DFT results

Q: What does r²SCAN+rVV10//rev-vdW-DF2 give for I(ads) on Ru(0001) precovered by 1,3-cyclohexadiene at 1.9 molecules per nm² (1.59 nm² cell, chd: 1,3-cyclohexadiene) (remark: the same calculation in rev-vdW-DF2 missed its lab check on clean surfaces; the clean surface's cell may differ in width)?
A: The change in adsorption energy from the clean surface (positive if weaker) is 0.28 eV.